Simulation summary

Crystal & Space group & Case & Functional & Remark & Result & experiment \\
\hline
B5P2AsBi2 & C2 & at 20 gigapascals & hybrid DFT (HSE06) & - & calculated band gap Eg 1.47 eV & - \\
VNbMo4 & P-3m1 & - & PET-OMat-S (machine-learned potential) & without LO-TO splitting & ω_max(Γ) 279 cm-1 & - \\
Cu5Ni & P4/mmm & - & DFT (r2SCAN) & - & lowest zone-center optical phonon frequency (negative if imaginary) 94.82 cm-1 & - \\
LaLu5Bi2O6 & Cm & - & hybrid DFT (HSE06) & - & V/N 18.5 Å3/atom & - \\
BaScAgSe3 & Cmcm & - & DFT (r2SCAN) & - & me* 0.81 mₑ & - \\
Sc4Ga5Si3 & Cm & - & HISS & - & density of states N(E) averaged over approximately EF ± 0.4 eV 0.378 states/eV per atom & - \\
AuAl & P2_13 & constrained to the PtAl lattice & AM05 & - & calculated band gap Eg 0.00 eV & unstrained AuAl (phase not stated): band gap = 0 eV (metallic, no gap) \\
MgZn5S4Se2 & P3m1 & +2% (0001) biaxial strain & PBEsol+D3(BJ) & - & V/N 20.6 Å3/atom & - \\
GaAlN2 & R-3m & +0.75% uniaxial strain along [0001] & B1WC & - & calculated direct band gap 3.780 eV & - \\
CsScCdF6 & P312 & - & evGW0@r2SCAN & - & calculated direct band gap 9.473 eV & - \\
TiTa4Mo & C2/m & +1.5% strain along [100], no Poisson relaxation & DFT (PBEsol) & - & density of states N(E) averaged over approximately EF ± 0.2 eV 1.334 states/eV per atom; E(ε) − E(0) 3.485 meV per atom; uniaxial stress (+ tensile, − compressive) 4.169 GPa & - \\
Mg2Cd4SeTe5 & P3m1 & - & r2SCANh & - & calculated direct band gap 1.603 eV & - \\
BeZn7S5Se3 & P3m1 & - & DFT (r2SCAN) & without LO-TO splitting & ω_max(Γ) 588 cm-1 & - \\
PdPt5Ge3 & Amm2 & - & AM05 & doubtful: it includes the strain energy of another functional's geometry & formation enthalpy -0.38 eV atom⁻¹ & - \\
Ba4C3F & Pm-3m & - & r2SCAN-L & - & density of states N(E) averaged over approximately EF ± 0.2 eV 1.548 states/eV per atom & - \\
ordered Nb0.4Ta0.6 & C2/m & - & PET-OMat-S (machine-learned potential) & - & V/N 18.3 Å3/atom & - \\